HSE06 run on orthorhombic AgAlSSe in I212121, No. 24, Mg dopant on an Al site, 1 out of 8 (remark: doubtful: it includes the strain energy of another functional's geometry) finished: substitutional energy = 1.17 eV
HSE06 run on VCo3 in Pm-3m, Hf substituting for V, 1 in 8 (remark: doubtful: it includes the strain energy of another functional's geometry) finished: substitutional energy = -0.28 eV
r²SCAN run on orthorhombic Ag2HgSiS4 in Pmn21, No. 31, Ga dopant on a Hg site, 1 out of 4 finished: substitutional energy = -0.24 eV
HSE06 run on tetragonal CZTS in I-42m, No. 121, Re dopant on a Sn site, 1 out of 5 finished: substitutional energy = 1.90 eV
MACE-MPA-0 (machine-learned potential) run on Cr3Si-type Nb3Rh, Mn dopant on a Nb site, 1 out of 24 finished: substitutional energy = 0.63 eV
HSE06 run on Cd5Hg3Se4Te4 in Pm, P substituting for Te (site 1 of 4), 1 in 8 (remark: doubtful: it includes the strain energy of another functional's geometry) finished: substitutional energy = 2.08 eV
GGA-PBEsol run on Hf2MoPtSi2 in Pmn21, Zr substituting for Hf (9-fold site), 1 in 8 finished: substitutional energy = -0.19 eV
MS-B86bl run on RhCuAl2 in Fm-3m, Pb substituting for Al, 1 in 16 (remark: doubtful: it includes the strain energy of another functional's geometry) finished: substitutional energy = 2.91 eV
AM05 run on tetragonal TaMoN in P4/nmm, No. 129, Sb dopant on a Mo site, 1 out of 8 (remark: doubtful: it includes the strain energy of another functional's geometry) finished: substitutional energy = 2.77 eV
SOGGA run on monoclinic W3P in C2, No. 5, As dopant on a P site, 1 out of 8 finished: substitutional energy = 1.71 eV
SCAN+rVV10 run on monoclinic Ga2NAs in Pm, No. 6, O dopant on a N site (site 3 of 3), 1 out of 6 (remark: doubtful: it includes the strain energy of another functional's geometry) finished: substitutional energy = -2.67 eV
HSE06 run on hexagonal Co2Al5 in P63/mmc, No. 194, Rh dopant on a Co site (6-fold site), 1 out of 8 finished: substitutional energy = -1.55 eV
r2SCAN+D3(BJ)-ATM run on ilmenite-type zinc metasilicate in R-3, No. 148, Ta dopant on a Zn site, 1 out of 8 finished: substitutional energy = 2.63 eV
HSE06 run on monoclinic InGaN2 in Cm, No. 8, O dopant on a N site (site 8 of 8), 1 out of 16 finished: substitutional energy = -1.44 eV
PET-OMat-S (machine-learned potential) run on hexagonal Pt3In2 in P63/mmc, No. 194, Lu dopant on an In site (site 1 of 3), 1 out of 16 finished: substitutional energy = -1.70 eV
HSE06 run on monoclinic In2Al3P5 in C2, No. 5, Ge dopant on an In site, 1 out of 6 (remark: doubtful: it includes the strain energy of another functional's geometry) finished: substitutional energy = 1.68 eV